Simulation summary

[GGA-PBE] CdZn₁₁ in Pmm2, #25, (100) plane strained biaxially by +1% (remark: doubtful): density of states within about 0.4 eV of the Fermi energy = 0.263 states/eV per atom
[GGA-PBE] SnHgSe2, sheet: ΔE_f = -0.20 eV atom⁻¹